formula; case; functional; remark; result
pristine α-Al2O3(0001); ordered monolayer of the alcohol C10H5F17O (R-OH → RO* + H*, R = 1H,1H,2H,2H-perfluorodecyl, H* on a surface anion), surface density 3.41 molecules per nm², 2 in each cell; optB88-vdW on rev-vdW-DF2 geometries; "this kind of calculation missed its lab check; such changes were mostly too negative"; ΔΦ (vacuum level shift, no band bending) 1.03 eV
bare W(110); ordered monolayer of the alcohol C8H18O (R-OH → RO* + ½ H2, R = octyl), 3.54 molecules per nm², 1 per cell; rev-vdW-DF2; "this kind of calculation missed its lab check; such changes were mostly too negative"; work function difference (coated minus uncoated) -1.91 eV
adsorbate-free Cu(100) surface; ordered monolayer of the thiol C12H26S (R-SH → RS* + ½ H2, R = dodecyl), surface density 3.94 molecules per nm², 1 in each cell; optB88-vdW on rev-vdW-DF2 geometries; "this kind of calculation missed its lab check; without the metal adatoms that real thiolates bind; such changes were mostly too negative; noisy by about 0.05 eV"; work function difference (coated minus uncoated) -1.46 eV
bare monoclinic HfO2(001); ordered monolayer of the thiol C8H18S (R-SH → RS* + H*, R = octyl, H* on a surface anion), 3.79 molecules per nm², 1 per cell; BEEF-vdW on rev-vdW-DF2 geometries; "this kind of calculation missed its lab check; such changes were mostly too negative"; ΔΦ (vacuum level shift, no band bending) -1.15 eV